{"formula": "CaTmMn2O6", "sg": "Pmc21", "xc": "PBE+U", "mean atomic volume [Å3/atom]": 11.1}